Computed values

Task: estimate the r2SCAN+rVV10 result for Sn4PbTe5 [I4/mmm].
Answer: magnetic moment per atom 0.00 μ_B/atom

Q: What does HSE06 give for ZnIn2Te4 (zinc indium telluride) [I-4]?
A: The magnetic moment per atom is 0.00 μ_B/atom.

Q: What does HSE06 give for Na3RuH7 [P42/mnm]?
A: The magnetic moment per atom is 0.00 μ_B/atom.

Task: estimate the r2SCAN+rVV10 result for AlI2Cl5 [Pmn21].
Answer: magnetic moment per atom 0.00 μ_B/atom

Q: What does r2SCAN+rVV10 give for Bi23Sr7O40 [C2/m]?
A: The magnetic moment per atom is 0.00 μ_B/atom.

Q: What does r2SCAN give for LuCu3S3 [R-3]?
A: The magnetic moment per atom is 0.00 μ_B/atom.

Q: What does r2SCAN give for V8Ni [I4/mmm]?
A: The magnetic moment per atom is 0.00 μ_B/atom.

Q: What does r2SCAN give for stannite copper magnesium tin sulfide?
A: The magnetic moment per atom is 0.00 μ_B/atom.